Simulation summary

| Crystal | Space group | Method | Remark | Energy of formation [eV per atom] |
|---|---|---|---|---|
| LiMgWPd9 | I4/mmm | r2SCAN+SOC | - | -0.26 |
| La2YNi2B2N3 | I4/mmm | r2SCAN+rVV10 | - | -1.23 |
| YPdBC | P4/nmm | r2SCAN | - | -0.67 |
| NiCu4 | I4/mmm | vdW-DF2 | doubtful: it includes the strain energy of another functional's geometry | 0.11 |
| RhCu5 | P4/mmm | PET-MAD-S 1.6 (machine-learned potential) | - | 0.04 |
| Sc2Mo2C3 | C2/m | r2SCAN | - | -0.58 |
| Sc3Hf2ZrRu3Ir3 | Imm2 | r2SCAN | - | -0.98 |
| RbCrCl3 | C2/c | PBEsol | not the ground state | -1.39 |